Within GFN1-xTB (tight binding), neutral tin on the sulfur site (next to 3 Ti) in Ti3SnS8 (space group P-3m1, #164) (36-site supercell) (remark: doubtful: it relaxed to a cell whose proportions differ from the given one's by over 8%) is found to have a density of states within about 0.4 eV of the Fermi level of 0.583 states/eV per atom.
Within MACE-MPA-0 (machine-learned potential), a bismuth atom occupying a mercury lattice site (site 1 of 2) in CdHg2Se3 (space group P3m1, #156) (site fraction 1/8) is found to have a substitution energy of 0.5 eV.
HfGeO4 (space group Cmmm, #65) was studied in r2SCAN meta-GGA, where its computed widest gap near the Fermi level equals 2.069 eV and its computed gap between filled and empty levels equals 2.069 eV.
Within DFT-LDA, a neutral yttrium-site vacancy in YNi2Ge2 (space group I4/mmm, #139) (25-site supercell) is found to have a density of states within about 0.4 eV of the Fermi level of 0.697 states/eV per atom.